Q: What does scalar-relativistic r²SCAN give for an isolated pair of neutral Si and Kr atoms (lowest electronic state found, spin-unrestricted) (remark: spin-contaminated, so the true ground state's may differ)?
A: The 2M_S at R = 0.7 Å is 0.00.

Q: What does scalar-relativistic r²SCAN give for a single gas-phase pair of neutral Ar and In atoms (lowest-energy spin-unrestricted solution found)?
A: The 2M_S at R = 0.6 Å is 1, the 2M_S at R = 0.7 Å is 1, the 2M_S at R = 0.8 Å is 1, the 2M_S at R = 0.9 Å is 1, the 2M_S at R = 1 Å is 1 and the 2M_S at R = 1.1 Å is 1.

Task: estimate the scalar-relativistic ωB97M-V result for a single gas-phase pair of neutral Ge and Sb atoms (lowest-energy spin-unrestricted solution found) (remark: unlike r2SCAN's).
Answer: 2M_S at R = 0.5 Å 1

Task: estimate the scalar-relativistic ωB97M-V result for a single gas-phase pair of neutral Cr and Se atoms (lowest-energy spin-unrestricted solution found) (remark: unlike r2SCAN's).
Answer: 2M_S at R = 0.7 Å 0.00, 2M_S at R = 1 Å 2, 2M_S at R = 1.5 Å 2 and 2M_S at R = 1.6 Å 2